Simulation summary

compound, system, method, mean Z* of Ca [e], mean Z* of Hf [e], mean Z* of O [e]
polar orthorhombic (Pca21) HfO₂ with Ca on 3.12% of the cation sites and compensating vacancies on 1.56% of the O sites, "(001) film at +1% biaxial strain, one quasi-random Hf31CaO63 cell", r2SCAN+rVV10, 2.54, 5.17, -2.58